PBE0 gives ThCs₂Br₅I in I4mm, No. 107 (-0.8% strain applied along the [100] axis) (remark: without LO-TO splitting) a highest optical phonon frequency at Γ of 187 cm-1.
r2SCAN meta-GGA predicts that hexagonal perovskite NiBaO₃ (+1.5% biaxial strain in (101̄0), no Poisson relaxation) (remark: without LO-TO splitting) has a highest optical phonon frequency at Γ of 635 cm-1.
r2SCAN meta-GGA predicts that AgLu₃O₆ in P1̄, No. 2 (remark: without LO-TO splitting) has a highest optical phonon frequency at Γ of 624 cm-1.
GGA-PBEsol predicts that AuSr₂P in R3m, No. 160 (remark: without LO-TO splitting) has a highest optical phonon frequency at Γ of 219 cm-1.
r2SCAN meta-GGA gives KRbS₅ in Cm, No. 8 (with the lattice vectors of RbKSe₅) (remark: without LO-TO splitting) a highest optical phonon frequency at Γ of 499 cm-1.
HSE06 hybrid DFT gives Sn₄Au₃ in C2/m, No. 12 (remark: without LO-TO splitting) a highest optical phonon frequency at Γ of 144 cm-1.
SevenNet-l3i5 (machine-learned potential) gives SnNi₃Ca₂ in R3̄m, No. 166 (remark: without LO-TO splitting) a highest optical phonon frequency at Γ of 215 cm-1.
GGA-PBEsol gives HfTaTi2N2 in Pm (remark: without LO-TO splitting) a highest optical phonon frequency at Γ of 606 cm-1.